Computed values

monoclinic niobium diarsenide (20-1)/indium monoselenide (0001) (P6_3/mmc) interface | r2SCAN+rVV10 | shortest distance across 3.16 Å | interface dipole 0.196 eV
cubic LaMg(100)/orthorhombic LaOS(201) interface | r2SCAN+rVV10 | shortest distance across 2.30 Å | interface dipole -0.0651 eV